Simulation summary

According to rev-vdW-DF2, adsorbed SiH3(NiPr2) on bare Rh(111) (adsorbed as the whole molecule, 1.01 per square nanometre) (remark: the same calculation in r2SCAN+rVV10 missed its lab check; at best metastable, as a reacted form is lower in r2SCAN+rVV10) has an Ead (negative values indicate attraction to the surface) of -0.78 eV.
According to RPBE-D3//r²SCAN+rVV10, atomic N adsorbed on bare α-quartz SiO2(0001), closed by siloxane bridges (surface coverage 0.70 /nm²) (remark: not checked against measurements; at best metastable, as a reacted form is lower in r2SCAN+rVV10) has an Ead (negative values indicate attraction to the surface) of -0.08 eV and an adsorption energy E_ads, with ½ E(N2) as the adsorbate reference of 4.98 eV.
According to rev-vdW-DF2//r²SCAN+rVV10, TiCl4 on the SrO-terminated, hydroxylated tetragonal SrTiO3(001) surface (3.3 nm⁻² OH bridging two Sr atoms, 3.3 nm⁻² lattice OH) (adsorbed as the whole molecule, 0.83 per square nanometre) (remark: not checked against measurements; the real surface's reconstruction is left out; the surface is metastable, as it has a lower form; a bond of the surface opens) has an Ead (negative values indicate attraction to the surface) of -3.18 eV.
According to RPBE-D3//r²SCAN+rVV10, GeH4 adsorbed on bare bixbyite In2O3(111) (coverage 0.56 per nm², intact) (remark: not checked against measurements; at best metastable, as a reacted form is lower in r2SCAN+rVV10) has an Ead (negative values indicate attraction to the surface) of -0.27 eV.